Simulation summary

PtCo₂NiB₄ (No. 6), on the lattice of FeCo2NiB4
functional: DFT (r2SCAN)
mean density of states in a window of roughly ±0.2 eV centred on EF: 0.436 states/eV per atom

rutile tin dioxide, -1% uniaxial strain along [001]
functional: DFT (PBEsol)
lattice parameter along the a axis: 4.791 angstrom
lattice constant c: 3.184 angstrom
D_calc: 6.848 g/cm3
average nearest-neighbor distance: 2.065 angstrom
shortest Sn–neighbor distance in the first coordination shell: 2.065 angstrom
maximum first-shell Sn–neighbour separation r_max: 2.072 angstrom
observed: unstrained SnO2 (cassiterite, P42/mnm): density 7 g/cm³ (synthetic); unstrained SnO2 (rutile, P42/mnm): a = 4.734, c = 3.185 Å

In2SbP (P-4m2)
functional: WC
mean atomic volume: 30.3 Å³ per atom

Ag2MgC2O6 (R-3)
functional: DFT (PBEsol)
CBM effective mass: 0.59 m_0